DFT results

Compound	Symmetry	Case	Theory	Result
Li3Pt(OH)S2	Immm	-	DFT (r2SCAN)	area fraction of the dominant facet family in the Wulff shape 41 %; crystal elongation from the Wulff construction 2.26; E_f of a 5 nm nanoparticle -1.168 eV/atom
Ti4Tl2O9	P-3c1, no. 165	-	r2SCAN+rVV10	calculated direct band gap 2.02 eV
Mn5Si3-type Y5Si3	-	-	revTPSS	volume per atom 24.3 Å^3/atom
β-InI3O9	-	-	DFT (r2SCAN)	volumetric mass density 5.33 g/cm^3; decomposition energy ΔEd (compound minus competing phases) -37 meV per atom; cohesive energy 3.04 eV/atom
Cu4Al4TeS7	Amm2	no spin	DFT (r2SCAN)	volume per atom 19.3 Å^3/atom
CoTi5Sb2	I4/mcm, no. 140	-	DFT (r2SCAN)	largest local moment 0.88 μ_B; net magnetization 0.23 T; absolute spin polarisation at the Fermi level 1 %; min(E_non-FM) − EFM 5 meV per magnetic atom
Nb2KrF12	C2/m, no. 12	-	r2SCAN+rVV10	volumetric mass density 3.58 g/cm^3; cohesive energy 4.31 eV/atom
WCuCsTe4	I-4, no. 82	-	r2SCAN+rVV10	volumetric mass density 6.21 g/cm^3; decomposition energy ΔEd (compound minus competing phases) 49 meV per atom; cohesive energy 3.69 eV/atom
Ta2Ti2NaN5	C2/m, no. 12	(103) face	DFT (r2SCAN)	surface formation energy 1.27 J/m2
NiGa16Sn7O40	Pmm2	-	DFT-PBEsol	net magnetization 0.00 μB per atom
Ti9Ni7O24	R3, no. 146	neutral oxygen vacancy defect, in the oxygen-rich limit	DFT (r2SCAN)	defect formation enthalpy ΔHf 4.69 eV
Ag2BeO4	P4/nmm	-	G0W0@r2SCAN	calculated fundamental band gap from G₀W₀ 2.00 eV